First-principles data

r2SCAN meta-GGA run on Al on Pt's site in a stack of amorphous HfO2 between Pt(111) electrodes, interface 1, electrode-side interfacial plane, coordination 1 O + 9 Pt, 9.9×10^13 cm^-2 (remark: one site in one model) finished: shortest bond distance from the Al atom, to a neighboring O = 1.82 Å, aluminum Bader charge = 2.32 e
HSE06 ΔSCF on r2SCAN+rVV10 geometries run on α-cristobalite SiO2(101) with 4.9 single silanols per nm², surface O atom (bonded to H and Si, and to Mo of the adsorbate; donating an H bond to O; 0.2 Å below the adsorbate-free surface's top heavy atom) beside the adsorbed product of the step O-MoCl4* + iPrOH → O-MoCl3(OiPr)* + HCl (earlier: MoCl5 binds at O-H and loses Cl as HCl), coverage 0.61 per nm² (remark: its lab check passed, but had no case like this; the product may have lower forms) finished: O 1s XPS peak position on a binding-energy scale zeroed at the adsorbate-free surface's vacuum level and calibrated with one measured line = 539.00 eV, oxygen 1s core-electron binding energy shift (ΔCEBE) from the same level in the substrate = 1.05 eV
r2SCAN+rVV10 run on wurtzite AlN with La on 8.33% of the cation sites, (0001) film at +1% biaxial strain, one quasi-random Al44La4N48 cell, single domain (remark: this method missed its lab check) finished: piezoelectric strain coefficient d33,f of a clamped thin film, normal to the film plane = 5.38 pm/V
r2SCAN ΔSCF run on cubic BN, V_N, charge -1, atom: B with 3 N at 1.54 to 1.80 Å and 1 B at 2.01 Å, 1.5 Å from the defect (remark: such values missed their lab check, which had only other elements) finished: binding-energy shift of the B 1s photoemission peak from its position in the defect-free material = -1.94 eV, initial-state contribution to the B 1s core-level shift relative to the perfect crystal = -1.14 eV, final-state term of the B 1s CLS (referenced to the defect-free bulk) = -0.80 eV
r2SCAN+rVV10 run on freestanding anatase-phase (I41/amd) TiO2 nanosheet with (110) faces and 18 cation layers, bare surfaces (remark: this method missed its lab check) finished: interlayer relaxation between cation layers 1 and 2 relative to the bulk (numbered from the surface, averaged over both faces) = -41.8 %, interlayer relaxation between cation layers 2 and 3 relative to the bulk (numbered from the surface, averaged over both faces) = 24.8 %, interlayer relaxation between cation layers 3 and 4 relative to the bulk (numbered from the surface, averaged over both faces) = -15.0 %, interlayer relaxation between cation layers 4 and 5 relative to the bulk (numbered from the surface, averaged over both faces) = 10.2 %, interlayer relaxation between cation layers 5 and 6 relative to the bulk (numbered from the surface, averaged over both faces) = -6.8 %, interlayer relaxation between cation layers 6 and 7 relative to the bulk (numbered from the surface, averaged over both faces) = 5.0 %
B2GP-PLYP-D3(BJ)//ωB97X-D3(BJ) run on gas-phase dissociation ZnEt2(thf) → ZnEt(thf) + C2H5, thf: tetrahydrofuran (remark: not checked against measurements) finished: bond strength (BDE, 0 K) = 2.86 eV
HSE06 (relaxed in HSE06) run on oxygen interstitial (O_i) in a-In-Ga-Zn-O with In:Ga:Zn = 1:3:6, at a site where it rests at charge 0 as a peroxide ion, with O bonded to Zn at 2.04 Å, In at 2.27 Å, Zn at 2.34 Å, and O bonded to Zn at 1.99 Å, Zn at 2.12 Å (remark: a learned potential made the glass; not checked against measurements, and a related check on crystals missed; one site in one model) finished: charge-state transition level (0/-) under the CBM = 0.92 eV, charge-state transition level (-/2-) under the CBM = 1.27 eV, charge-state transition level (0/2-) referenced to the VBM = 1.49 eV, charge-state transition level (0/-) referenced to the VBM = 1.66 eV, charge-state transition level (-/2-) referenced to the VBM = 1.31 eV
scalar-relativistic r2SCAN run on isolated system of one neutral rubidium atom and one neutral ruthenium atom, lowest-energy electronic solution found, head-on encounter, energy as ECM (remark: not checked against measurements) finished: classical turning point at 1 eV = 2.030 Å, classical turning point at 3 eV = 1.853 Å, classical turning point at 10 eV = 1.636 Å, classical turning point at 30 eV = 1.409 Å, classical turning point at 100 eV = 1.139 Å, classical turning point at 300 eV = 0.905 Å
rev-vdW-DF2 run on SiN(CH3)2* dissociation to N(CH3)2* + Si* at the Si-terminated NbSi2(10-12) surface (remark: a lower path, on which other bonds change too, may exist) finished: N-Si separation at the saddle point for the dissociating bond = 2.75 Å, ν‡ (magnitude of the imaginary frequency, fixed slab) = 82 cm^-1, q_Bader(ads) at the TS = -0.77 e, ZPE correction to the forward barrier = -0.03 eV
LC-ωPBE-D3(BJ)/SMD//B3LYP-D4 run on HF2⁻-mediated Zr–O bond cleavage in the Zr(OH)3-OSi(OH)3 cluster model of zirconium silicate in aqueous solution, 1 M etchant, 3 more waters treated explicitly, bond from the metal to the incoming group forms first (remark: this method missed its lab check; includes the metal's uptake of water; the metal may hold too few waters; forms with a further bridge, which can be much lower, were left out) finished: Gibbs energy ΔG at 25 °C of the third intermediate referenced to the separated reactants (uncleaved bond, new ligand other than water at the metal centre) = -71.9 kJ/mol, relative Gibbs energy of TS4 (Zr-O bond breaking, 25 °C, separated reactants set to zero) = -48.1 kJ/mol, ΔG of the product complex vs. separated reactants (25 °C) = -76.7 kJ/mol
harmonic transition-state theory on rev-vdW-DF2 run on the reaction SiH4* + Cl* → SiH3* + HCl* on Mo(110) precovered with 8.9 Cl per nm², 1.12 nm² cell (remark: this method missed its lab check on clean surfaces' barriers; the layer rearranges into a higher form than its reference, and a lower one may exist; a lower path, on which other bonds change too, may exist; only an estimate, as no saddle converged) finished: lg(k_rev/s⁻¹) at 300 °C, site-normalised, unit coverages = 1.8
transition-state theory with Eckart tunneling on ωB97M-V//ωB97X-D3(BJ) run on gas-phase reaction MoOF4 + SiF(OH)(OSiH3)2 → Mo(OSiF(OSiH3)2)(OH)F4, second reactant: a molecular model of a silanol beside a fluoride; surface modeled: silica (remark: not checked against measurements) finished: log10 per-collision reaction probability (HPL, 100 °C) = -19.2, log10 per-collision reaction probability (HPL, 200 °C) = -16.8, log10 per-collision reaction probability (HPL, 300 °C) = -15.2, log10 per-collision reaction probability (HPL, 400 °C) = -14.0
PBEsol (partly with r2SCAN force constants) + T-matrix and Boltzmann transport run on wurtzite ZnO (space group P63mc), N_O, q = -1, defect density 1×10²⁰ cm⁻³, without phonon-carrier scattering (remark: the same calculation in r2SCAN missed its lab check on dopants that give free carriers; the defect's scattering is probably a little low) finished: average phonon-defect scattering rate at 1.5 THz due to force-constant changes only = 0.27 ns⁻¹, average phonon-defect scattering rate at 2 THz due to force-constant changes only = 0.76 ns⁻¹, average phonon-defect scattering rate at 3 THz due to force-constant changes only = 9.6 ns⁻¹, average phonon-defect scattering rate at 4 THz due to force-constant changes only = 6.9 ns⁻¹
LC-ωPBE-D3(BJ)/SMD//B3LYP-D4 with no outer waters and a literature proton hydration energy run on aqueous equilibrium [TiO(OH)4]²⁻ + Cl⁻ + H⁺ ⇌ [TiO2Cl(OH)]²⁻ + 2 H2O (remark: not checked against measurements, and ωB97M-V/SMD's mean absolute error on binding constants is 8.1 log units) finished: log Keq at 25 °C = 12.4
binary-encounter-Bethe (BEB) theory on Hartree-Fock orbitals with an ωB97M-V threshold run on gaseous PbI3, name: lead triiodide (remark: not checked against measurements; too low, as an outer core shell is left out) finished: total electron ionization cross section at 70 eV = 18.9 Å², total electron ionization cross section at 100 eV = 17.1 Å², total electron ionization cross section at 200 eV = 12.2 Å², total electron ionization cross section at 500 eV = 6.62 Å², total electron ionization cross section at 1000 eV = 3.88 Å²
r2SCAN meta-GGA run on amorphous multicomponent oxide with In, Ga and Zn cations in a mole ratio of 4:1:1, O atom (neighbours In at 2.11 Å (which has 4 O), In at 2.14 Å (5 O), In at 2.29 Å (6 O), In at 2.37 Å (6 O); 2.54 Å from the defect) at an O vacancy (charge +1; the missing O was bonded to 4 In; nearest metals In at 2.2 Å, In at 2.3 Å, In at 2.5 Å, In at 2.7 Å and Ga at 3.3 Å) (remark: not checked against measurements; a learned potential made the glass; it may ionize in a larger cell; this form is never the stable one in HSE06) finished: ¹⁷O Fermi contact term = -61.5 MHz, ¹⁷O hyperfine coupling Axx (smallest-magnitude principal value) = -52.0 MHz, intermediate-magnitude principal value of the ¹⁷O hyperfine tensor = -52.5 MHz, ¹⁷O hyperfine principal value (largest in magnitude) = -80.2 MHz